Computed values

compound & case & functional & remark & result \\
\hline
GaP (F-43m) at a substitutional C doping level of 7.7×10²⁰ cm⁻³ (P-site dopant fraction x = 3.12%) & neutral dopants on a regular lattice, r2SCAN cell of the dopant-free crystal, SOC off & HSE06 on r2SCAN geometries & not checked against measurements & Fermi level below the valence band edge 0.215 eV; Fermi level below the conduction band edge 2.456 eV \\
AlP:Zn (F-43m, [Zn] = 1.5×10²¹ cm⁻³, 6.25% of the Al sublattice) & neutral dopants on a regular lattice, r2SCAN cell of the dopant-free crystal, SOC off & LAK on r2SCAN geometries & not checked against measurements & Fermi level below the valence band edge 0.170 eV; Fermi level below the conduction band edge 2.494 eV \\
InSb (F-43m) at a substitutional Si doping level of 4.5×10²⁰ cm⁻³ (Sb-site dopant fraction x = 3.12%) & periodically arranged neutral impurities, cell dimensions from r2SCAN+rVV10 for the undoped crystal, no spin-orbit interaction & HSE06 on r2SCAN geometries & not checked against measurements & Fermi level below the valence band edge 0.203 eV; Fermi level below the conduction band edge 0.503 eV \\
ZnTe (F-43m) at a substitutional Li doping level of 5.6×10²⁰ cm⁻³ (Zn-site dopant fraction x = 3.12%) & periodically arranged neutral impurities, cell dimensions from r2SCAN+rVV10 for the undoped crystal, no spin-orbit interaction & r2SCAN meta-GGA & not checked against measurements & Fermi level below the valence band edge (undoped host with as many holes in rigid bands) 0.160 eV; density of states at the Fermi level (undoped host with as many holes in rigid bands) 5.3e+21 per eV per cm³ \\